Simulation summary

Crystal & Space group & Case & Theory & Remark & Result \\
\hline
CHNH2* → NH2* + CH* step on Al-terminated D0₂₃ ZrAl3(110) & - & - & optB88-vdW//rev-vdW-DF2 & the same calculation in rev-vdW-DF2 missed its lab check & Ea from the adsorbed reactant 0.67 eV \\
amorphous In-Ga-Zn oxide (In:Ga:Zn = 2:1:2) & - & Ga atom (bonded to 4 O; 3.75 Å from the defect) at an O vacancy holding one H (charge -1; as H on metal; the missing O was bonded to 1 In, 1 Ga and 1 Zn; nearest metals Ga at 1.5 Å, Zn at 1.9 Å, In at 2.0 Å, Zn at 3.4 Å and Zn at 3.7 Å) & HSE06 on r2SCAN geometries & such values missed their lab check; a learned potential made the glass; it may ionize in a larger cell; metals trap two of the electrons, and in HSE06 such forms are almost never as stable as charge +1 & C_Q (e²qQ/h) of ⁷¹Ga -21.1 MHz \\
surface reaction N2H4(ads) → 2 NH2(ads) on Ir(111) with 1.9 preadsorbed acetylacetonate ligands per nm² & - & 1.61 nm² cell, acac: acetylacetonate & rev-vdW-DF2 & this method missed its lab check on clean surfaces' barriers; the clean surface's cell may differ in width & transition-state energy relative to that on the clean surface, both referenced to the gas phase 0.08 eV \\
pentatitanium trisilicide & P6_3/mcm & Mn5Si3-type crystal, [10-10] tensile test, cell otherwise free to relax & r²SCAN & - & stored elastic energy at 15% elongation 208.3 meV per atom; stored elastic energy at 17.5% elongation 269.0 meV per atom \\
planar-constrained hexagonal h-AlN with 16.7% of the cations replaced by Mg and 16.7% by Hf & - & lattice-matched in plane to wurtzite (0001), biaxially strained by 0%, one SQS supercell (Al32Mg8Hf8N48) & HSE06 on r2SCAN+rVV10 geometries & not checked against measurements & relative energy with respect to the wurtzite film 257.1 meV per formula unit \\
CCHCHCCHC* decomposition to CHCHCCHC* + C* on Mo/Si-terminated MoSi2 (110) of the tetragonal polymorph & - & - & rev-vdW-DF2 & this method missed its lab check; the barrier may be too low, as DFT didn't follow the whole path & Ea from the adsorbed reactant 1.53 eV \\
vapor-phase conversion of ScHCl2 and BH3 into ScH2Cl and BH2Cl by exchange of ligands & - & - & collision-limit rate theory on PW6B95-D3(BJ)//ωB97X-D3(BJ) & not checked against measurements; no saddle was found, and the real rate may be far lower; the pair may be trapped as a complex & log10 of an upper bound on the high-pressure-limit rate coefficient in cm³ molecule⁻¹ s⁻¹ at 100 °C -26.6; log10 of an upper bound on the high-pressure-limit rate coefficient in cm³ molecule⁻¹ s⁻¹ at 200 °C -22.8; log10 of an upper bound on the high-pressure-limit rate coefficient in cm³ molecule⁻¹ s⁻¹ at 300 °C -20.3; log10 of an upper bound on the high-pressure-limit rate coefficient in cm³ molecule⁻¹ s⁻¹ at 400 °C -18.5 \\
a-InGaZnO4 model prepared by cooling at 3 K/ps & - & H atom (neighbours Zn at 1.59 Å (which has 4 O), Ga at 1.74 Å (4 O); nearest O at 2.36 and 2.46 Å) at interstitial H (charge -1; as H on metal; nearest metals Zn at 1.6 Å, Ga at 1.7 Å, Zn at 3.0 Å, Ga at 3.2 Å and In at 3.3 Å) & r²SCAN & such values missed their lab check, which had only other elements; a learned potential made the glass; usually not the lowest form at this charge & ²H NMR quadrupolar coupling parameter C_Q 0.089 MHz; electric-field-gradient (EFG) asymmetry η 0.16 \\
As_Ga defect close to the pseudomorphic In0.5Ga0.5As-on-InP(001) interface & - & depth 2.3 Å in In0.5Ga0.5As from interface 1, 4 As nearest neighbours & HISS & one site in one model; the same calculation in HSE06 missed its lab check & (+2/+1) charge transition level above the VBM of In0.5Ga0.5As 0.31 eV; (+1/0) charge transition level above the VBM of In0.5Ga0.5As 0.64 eV \\
HfSiO4 & I41/amd & Cu on Hf's site, charge -1, spin 1, about C2v symmetry, nucleus: O with 1 Si at 1.62 Å, 1 Cu at 2.18 Å and 1 Hf at 2.19 Å, 2.18 Å from the atom with the most spin, mean of 2 alike & HSE & - & isotropic ¹⁷O hyperfine constant A_iso -24.6 MHz; A_dip(¹⁷O) (A∥ = A_iso + 2A_dip) -5.46 MHz; ¹⁷O CQ 3.74 MHz; EFG asymmetry (Vxx − Vyy)/Vzz 0.87; net spin within the atom's Voronoi cell 0.061 electrons; s-projected spin magnetization within the atom's PAW sphere 0.006 electrons \\
cristobalite-like germanium(IV) selenide & I-42d & Sr_Ge center & r2SCAN+rVV10 with HSE06 band edges & - & maximum stable charge state, q_max 2 e; lower end of the stable charge-state range -2 e \\
an O vacancy near the interface of amorphous Al2O3 on β-Ga2O3(-201) & - & 1.1 Å into the amorphous Al2O3 from interface 1, at a site bonded to 3 Al & HISS & one site in one model; a metastable level in HSE06; the same calculation in HSE06 missed its lab check & (+1/0) charge transition level above the VBM of β-Ga2O3 4.12 eV \\
amorphous In-Ga-Zn oxide (In:Ga:Zn = 1:4:1) & - & O atom (bonded to 2 In and 2 Zn; 2.97 Å from the defect) at interstitial H (charge -1; as a hydroxyl; nearest metals Ga at 2.4 Å, In at 2.4 Å, Ga at 2.5 Å, Zn at 2.6 Å and Ga at 2.7 Å) & r²SCAN & such values missed their lab check; a learned potential made the glass; metals trap two of the electrons, and in HSE06 such forms are almost never as stable as charge +1 & nuclear quadrupole coupling constant C_Q of ¹⁷O 2.55 MHz; electric-field-gradient (EFG) asymmetry η 0.64 \\
monoclinic gallium sesquioxide & - & nearest-neighbor C_O–Fe_Ga pair, charge +1, spin 2, on the Ga site with 6 O at a mean 2.00 Å and the O site with 3 Ga at a mean 1.87 Å, about Cs symmetry, nucleus: Ga with 3 O at 1.83 to 1.90 Å and 1 C at 1.99 Å, 3.32 Å from the atom with the most spin, mean of 2 alike & DD-PBE0 on HSE06 geometries & may be spin-contaminated & ⁶⁹Ga nuclear quadrupole coupling eQV_zz/h -29.4 MHz; net spin within the atom's Voronoi cell -0.007 electrons \\
near-interface O vacancy in HfO2/Si(001) & - & 1.1 Å into the amorphous HfO2 from interface 1, the upper (001) face of Si against HfO2, total charge 0, reaction: the O vacancy + H2 → 2 H on its cations & HISS & one path at one site in one model; the bonds that change differ from those named; an end point may not be fully relaxed; the path dips below its end; not checked against measurements & final-state energy on the reaction path, measured from the unreacted neutral site and isolated H2 -0.05 eV \\
saturated AlN(10-10) with one Al–OH bond per topmost Al and one N–H bond per topmost N & - & band of the symmetric Si-C stretch of CH3 bonded to Si (one mode per cell) at the reacting site after the step O-H* + SiMe3(NMe2) → O-SiMe3* + HNMe2, supercell cross-section 0.9 nm² & GGA-PBEsol & the product may have lower forms & avg. bond length (stretching bonds) 1.873 angstrom \\
La on Zr's site in a stack of amorphous ZrO2 between TiN(001) electrodes with 5.2 more O per nm² & - & 2.7 Å from the electrode's outer plane at interface 1, at a site bonded to 1 N + 6 O, 8.6×10¹³ per cm² & LAK & one site in one model & Bader electron transfer from the defect to the electrode -0.37; Bader partial charge of La 2.16 e \\
the reaction Cu(hfac)(vtms)(g) + 1/2 HCOOH(g) → Cu(s) + Hhfac(g) + vtms(g) + 1/2 CO2(g) & - & Hhfac: hexafluoroacetylacetone (enol), hfac: hexafluoroacetylacetonate, vtms: vinyltrimethylsilane, SiC5H12 & CCSD(T) with measured sublimation enthalpies & - & ΔH(298 K) of reaction 0.36 eV \\
HfZrO4 & Pc & La on Zr's site next to Y on Zr's site, polar orthorhombic phase, Hf and Zr in alternate (001) planes, charge -1, spin 1/2, about C1 symmetry, nucleus: Hf with 7 O at 2.03 to 2.26 Å, 2.06 Å from the atom with the most spin & PBEsol on HSE06 geometries & this charge is never the stable one & net spin within the atom's Voronoi cell -0.008 electrons \\
pristine am-Al2O3 surface & - & surface Al atom (bonded to 3 O, and to C of the adsorbate; 0.1 Å below the adsorbate-free surface's top heavy atom) beside reacted ZnEt2 (split into C2H5Zn (on O) and C2H5 (on Al)), 0.90 nm⁻² coverage & r2SCAN on r2SCAN+rVV10 geometries & one small patch, and a learned potential made the glass; other products may be lower & ground-state q_Bader(Al) 2.42 e; q_Bader(Al) with the core hole (hole charge included) 2.72 e \\
La-doped antipolar orthorhombic Pbca ZrO2 with 6.25% La on the cation sites and 1.56% charge-compensating O vacancies on the O sites & - & in-plane cell vectors of the polar phase's (001) plane scaled by +2% biaxial strain, own orientation of lowest energy, one special quasi-random Zr30La2O63 cell & GGA-PBEsol & not checked against measurements & film energy relative to the polar orthorhombic phase (Pca2_1) film -12.2 meV per formula unit \\
amorphous indium gallium oxide with an atomic In:Ga ratio of 3:1 & - & O atom (bonded to 4 In; 2.99 Å from the defect) at an O vacancy (charge +2; the missing O was bonded to 4 In; nearest metals In at 2.2 Å, In at 2.4 Å, In at 2.7 Å, In at 2.7 Å and In at 3.3 Å) & r²SCAN & not checked against measurements; a learned potential made the glass; includes a lasting rearrangement of the glass; without the cell's charged background, about 0.2 eV higher per unit of positive charge; with the core hole its sign may differ & initial-state O 1s core-level shift (CLS) from the mean O binding energy in the defect-free film 0.09 eV; initial-state O 1s core-level binding energy shift relative to the same atom in the defect-free structure 0.09 eV \\
near-interface In_Hf in an a-HfO2/a-InGa3Zn2O8 stack & - & 5.7 Å deep in the a-HfO2 layer measured from interface 2, bonded to 7 O & HISS & one site in one model; includes a wider rearrangement of the stack; involves a charge at which the stack's own anions bond to each other; not converged with the cell's size; the same calculation in HSE06 missed its lab check & defect effective U parameter centered on charge state 0 -1.27 eV \\
Si-substituted AlP (F-43m, P-site dopant fraction 6.25%, dopant concentration 1.5×10²¹ cm⁻³) & - & periodic dopants in the neutral charge state, lattice vectors of the r2SCAN-relaxed undoped host, spin-orbit effects omitted & r²SCAN & not checked against measurements; its carriers are neither clearly free nor bound; the valence band edge is ill-defined & Si p level centre in the valence band, measured from the valence-band maximum -0.12 eV; bottom of the Si p level in the valence band (above the valence band edge) -0.27 eV; top of the Si p-like level in the VB relative to the VBM -0.03 eV; fractional occupation of the Si p level in the VB 100 %; share on Si of the Si p level in the valence band 28 % \\
reaction NH2OH + GeH(SiH3)3 → GeH(ONH2)(SiH3)2 + SiH4 in aqueous solution & - & in pure water, 1 M undissociated molecules, continuum solvation only & DLPNO-CCSD(T)/CBS//B3LYP-D4 plus ωB97M-V/SMD solvation & checked against only a few measurements & reaction free energy at 25 °C 17.2 kJ mol⁻¹ \\
amorphous silicon oxycarbide with 9% C and no H (modelled as Si42C10O64) & - & reaction Si-O + H2S → Si-SH + H-O of one molecule with one Si-O bond, at one 1.63 Å bond picked as typical, with the attacked Si bonded to 4 O, and the leaving O to 2 Si at an angle of 134° to the bond, with the molecule beside it, before it reacts & r2SCAN+rVV10 & the glass is a bond-switching model & partial charge of the attacked silicon from Bader analysis 3.26 e; Bader charge q(O) of the leaving atom -1.63 e; Bader effective charge of the S atom originating from the molecule 0.07 e; atoms-in-molecules (AIM) net charge of the transferred hydrogen -0.02 e \\
reaction Ru(acac)2(CO)2* → Ru(acac)2(CO)* + CO* on Ru(0001) precovered with 4.4 C2H5 per nm² & - & 1.59 nm² cell, acac: acetylacetonate & rev-vdW-DF2 & the layer rearranges into a higher form than its reference, and a lower one may exist; the search may have missed a lower arrangement of the layer & Ru-C separation at the saddle point for the dissociating bond 2.88 angstrom; imaginary frequency of the transition state (magnitude, rigid slab) 108 1/cm; q_ads(TS), net Bader charge -1.40 e; zero-point energy contribution to the forward activation barrier 0.00 eV \\
titanium monosilicide & Pnma & vanadium at the Ti position, chemical potentials bounded by the elemental phases or spontaneous vacancy formation, competing compounds not considered & RPBE on r2SCAN geometries & not checked against measurements & dissolution energy of V from bulk V (Ti-rich) 0.80 eV; dissolution energy of V from bulk V (Si-rich) -0.68 eV \\
Al3Hf & I4/mmm & suspended (001)-oriented film, 1.99 nm in thickness,, D0₂₂ structure, 9 atomic layers, Al-terminated on both faces, 300 K, current along [010] & PBEsol + non-self-consistent spin-orbit coupling on rescaled r2SCAN geometries & not checked against measurements & ballistic conductance normalised to width 10.3 G₀/nm; ballistic Landauer conductance per cross-sectional area G/A 0.402 ×10¹⁵ S/m²; per-area ballistic conductance ratio (G/A)/(G/A)_bulk 0.783; conductivity relative to bulk at the same constant relaxation time 0.590 \\
the reaction SiI2OCH(CH3)2* → SiIOCH(CH3)2* + I* on Si-terminated C49-TiSi2(021) (axes a < c < b) & - & - & optB88-vdW//rev-vdW-DF2 & the same calculation in rev-vdW-DF2 missed its lab check; the saddle is mainly another motion than the bond's breaking & Ea from the adsorbed reactant 0.13 eV \\
Sn_5 adsorbed on the (2×1) O/Mo(110) surface with 0.50 ML O in triply coordinated sites & - & before reaction with the surface & r2SCAN+rVV10 & this method missed its lab check; a larger cell may hold a lower, longer shape & flat-lying to heaped or upright conversion energy 0.69 eV \\
Si–Si bond of the Si cluster SiH(SiH3)F–SiH3 oxidized by aqueous CH3C(O)OOH in the presence of HF & - & stepwise oxidation by 1 molar preassociated etchant with 3 added explicit waters & PBE0-D3(BJ)/SMD//B3LYP-D4 & this method missed its lab check; in ωB97M-V/SMD it lies below a neighboring minimum, so is no barrier from that side & activation free energy ΔG‡ from the isolated reactants to TS1 at 25 °C (H transfer with formation of the Si-O bond) 37.6 kJ mol⁻¹ \\